DFT results

BeCd<sub>2</sub>Se<sub>3</sub> (Cc, #9) / PBEsol / hole conductivity effective mass (directional harmonic mean) 0.325 mₑ / G<sub>Hill</sub> 23.32 GPa / isotropic Young's modulus in the Voigt–Reuss–Hill (VRH) scheme 61.82 GPa / Poisson's ratio (Voigt–Reuss–Hill average) 0.325 / longitudinal sound speed in the polycrystalline material 4.044 km s⁻¹
RbLi2BiBr6 (R-3) / r²SCAN / hole conductivity effective mass (directional harmonic mean) 2.188 mₑ / highest Gamma-point phonon wavenumber of the calculated cell 247.4 cm^-1
CaPdO3 (Cmcm) / TASK (remark: doubtful) / hole conductivity effective mass (directional harmonic mean) 2.173 mₑ
InGa<sub>4</sub>As<sub>2</sub>P<sub>3</sub> (R3m, #160) / TASK / hole conductivity effective mass (directional harmonic mean) 0.227 mₑ
CaMg<sub>2</sub>P<sub>2</sub> (P-3m1, #164) / r²SCAN / hole conductivity effective mass (directional harmonic mean) 0.376 mₑ
NaIrTe<sub>2</sub> (R3m, #160) / r²SCAN / hole conductivity effective mass (directional harmonic mean) 0.570 mₑ
Zr<sub>2</sub>Sn<sub>2</sub>PtS<sub>10</sub> (P-3m1, #164) / r2SCAN+D3(BJ) (remark: doubtful: two programs disagree under rVV10) / hole conductivity effective mass (directional harmonic mean) 1.871 mₑ
MgZrIrGa (F-43m) / PBEsol / hole conductivity effective mass (directional harmonic mean) 0.538 mₑ / G<sub>Hill</sub> 52.78 GPa / isotropic Young's modulus in the Voigt–Reuss–Hill (VRH) scheme 141.9 GPa / C<sub>11</sub> 177.7 GPa / C<sub>12</sub> 138.4 GPa
SnZrI<sub>5</sub>Cl (P1, #1) / HSE06 / hole conductivity effective mass (directional harmonic mean) 0.948 mₑ / G<sub>Hill</sub> 6.03 GPa / isotropic Young's modulus in the Voigt–Reuss–Hill (VRH) scheme 14.84 GPa / highest Gamma-point phonon wavenumber of the calculated cell 345.7 cm^-1 / mixing enthalpy with respect to R-3 SnZrCl<sub>6</sub> and R-3 SnZrI<sub>6</sub> -3.255 meV atom⁻¹ / Poisson's ratio (Voigt–Reuss–Hill average) 0.231
ordered BeTe<sub>0.25</sub>S<sub>0.75</sub> (Pm, #6) / rVV10 / hole conductivity effective mass (directional harmonic mean) 0.375 mₑ / G<sub>Hill</sub> 19.68 GPa / isotropic Young's modulus in the Voigt–Reuss–Hill (VRH) scheme 49.82 GPa / highest Gamma-point phonon wavenumber of the calculated cell 616.1 cm^-1 / mixing enthalpy with respect to R-3m BeTe and R-3m BeS 48.99 meV atom⁻¹ / Poisson's ratio (Voigt–Reuss–Hill average) 0.266
In<sub>2</sub>Al<sub>4</sub>P<sub>3</sub>As<sub>3</sub> (P3m1, #156) / r2SCAN+D4 / hole conductivity effective mass (directional harmonic mean) 0.331 mₑ
BiGaO3 (Cm) / MGGAC / hole conductivity effective mass (directional harmonic mean) 0.994 mₑ
CdSnPAs (I2<sub>1</sub>2<sub>1</sub>2<sub>1</sub>, #24) / r2SCAN+D3(BJ)-ATM / hole conductivity effective mass (directional harmonic mean) 0.089 mₑ
GaBP<sub>2</sub> (R3m, #160) / OFR2 / hole conductivity effective mass (directional harmonic mean) 0.266 mₑ
K<sub>3</sub>Lu<sub>3</sub>Se<sub>4</sub>S<sub>2</sub> (C2/m, #12) / r2SCAN+D3(BJ) / hole conductivity effective mass (directional harmonic mean) 0.459 mₑ / mixing enthalpy with respect to P-3m1 KLuSe<sub>2</sub> and P-3m1 KLuS<sub>2</sub> 4.325 meV atom⁻¹
Rb<sub>2</sub>KIrBr<sub>6</sub> (Fm-3m, #225) / r²SCAN / hole conductivity effective mass (directional harmonic mean) 2.424 mₑ / highest Gamma-point phonon wavenumber of the calculated cell 224.0 cm^-1
Na<sub>2</sub>LaBiTeS<sub>3</sub> (Pm, #6) / OFR2 / hole conductivity effective mass (directional harmonic mean) 0.718 mₑ / mixing enthalpy with respect to P2/m Na<sub>2</sub>LaBiTe<sub>4</sub> and P2/m Na<sub>2</sub>LaBiS<sub>4</sub> 10.26 meV atom⁻¹
KNaMg<sub>2</sub>As<sub>2</sub> (P4mm, #99) / r²SCAN (remark: doubtful) / hole conductivity effective mass (directional harmonic mean) 0.410 mₑ
AgAuAl<sub>2</sub>O<sub>4</sub> (P-6m2, #187) / r2SCAN+D3(BJ) / hole conductivity effective mass (directional harmonic mean) 0.469 mₑ
Na<sub>4</sub>GaI<sub>2</sub>Cl<sub>3</sub> (Cm, #8) / r²SCAN (remark: doubtful) / hole conductivity effective mass (directional harmonic mean) 2.849 mₑ
CsBiIn<sub>2</sub>Br<sub>6</sub> (R3, #146) / r²SCAN / hole conductivity effective mass (directional harmonic mean) 0.878 mₑ
ScNiAs (F-43m, #216) / LDA / hole conductivity effective mass (directional harmonic mean) 0.322 mₑ / G<sub>Hill</sub> 80.54 GPa / isotropic Young's modulus in the Voigt–Reuss–Hill (VRH) scheme 202.9 GPa / C<sub>11</sub> 241.6 GPa / C<sub>12</sub> 89.98 GPa
Li2MgGeSe4 (I-4) / WC / hole conductivity effective mass (directional harmonic mean) 0.507 mₑ
RbAgTe (P-6m2, #187) / LDA (remark: doubtful: the gap is so narrow that the bands may be inverted) / hole conductivity effective mass (directional harmonic mean) 0.215 mₑ